We ran rev-vdW-DF2 on MoOCl$_{4}$ adsorbed on the clean Ru(0001) surface (coverage 0.99 per nm², reacted: split into MoOCl (on Ru) and 3 × Cl (on Ru), 3 Mo-Cl bonds opened) and found that its shortest Mo_ads–Ru_surf bond distance is 2.31 Å.